Computed values

Task: estimate the GGA-PBE result for the (0 0 1) surface plane of rutile O2Ru (10.8 Å film) (remark: doubtful: it includes the strain energy of another functional's geometry).
Answer: specific surface energy 1.74 J m-2

Task: estimate the GGA-PBE result for a neutral missing Mg atom (site 3 of 3) in monoclinic Mg5O7Zn2 (C2/m) (42-atom cell).
Answer: theoretical widest gap in the density of states around E_F 3.006 eV and theoretical energy gap between occupied and unoccupied states 0.000 eV